First-principles data

Compound	Space group	System	Theory	Remark	Result
Co4PdNi	No. 156	(11-20) slab, 5.1 Å thick	GGA-PBEsol	-	DOS near EF (about ±0.2 eV) 1.198 states/eV per atom; largest local magnetic moment (spin contribution) 1.974 μ_B
NiF2	Cmmm	Al substituting for Ni, 1 in 8	r²SCAN	-	a 6.607 Å; lattice parameter b 6.527 Å; unit-cell edge length c 3.064 Å; average distance from the dopant site to its 6 nearest neighbors 1.824 Å; atomic volume change ΔΩ/Ω0 0.017 %
Hg2Mo2NiIr3	No. 107	-	GGA-PBEsol	-	DOS near EF (about ±0.4 eV) 0.593 states/eV per atom; shear modulus (VRH average) 88.46 GPa; E_VRH 234.5 GPa; highest Gamma-point phonon wavenumber of the calculated cell 243.8 cm⁻¹; E_mix (ref. HgMoIr2 and HgMoNi2, both P4/mmm) 0.505 meV atom⁻¹; Poisson's ratio (Voigt–Reuss–Hill average) 0.326
KTlS	No. 11	(100) slab, 11.1 Å thick	r2SCAN+SOC	-	calculated energy band gap 1.82 eV
TaRu2RhAl2	No. 99	neutral Rh-on-Ru antisite (site 2 of 4), supercell of 48 atoms	r²SCAN	-	mean radial displacement of the defect's first coordination shell (positive outward) 0.009 Å; largest displacement of a host atom 0.028 Å
Ag2In2Sn	No. 127	(101) slab, 7.6 Å thick	MVS	-	E_vac − EF 4.15 eV
SrInB2O6	No. 148	neutral vacancy on the Sr sublattice, 40-atom cell, chemical potentials of the pure elements	r²SCAN	-	formation energy E_f 11.80 eV
CoAuCuSn3	No. 164	(10-10) slab, 7.0 Å thick	LDA	-	calculated energy band gap 0.00 eV
Rb3AuSn4	No. 59	(100) slab, 14.1 Å thick	r²SCAN	-	valence band maximum below the vacuum level 3.16 eV
Rb4K2Fe2O5	No. 8	substitutional In impurity at the Fe site (site 1 of 2), site fraction 1/4	HSE06	-	calculated largest Eg near the Fermi energy 0.949 eV; calculated E_gap (HOMO-LUMO) 0.949 eV; net spin magnetisation per cell 3 μ_B; largest local magnetic moment (spin contribution) 3.405 μ_B
PbSnSe2	No. 2	neutral vacancy on the Se sublattice (next to 4 Pb and 2 Sn), 32-atom cell, chemical potentials of the pure elements	r²SCAN	doubtful	formation energy E_f 2.28 eV
PdAgF4	No. 12	-	SOGGA	-	DOS near EF (about ±0.2 eV) 0.448 states/eV per atom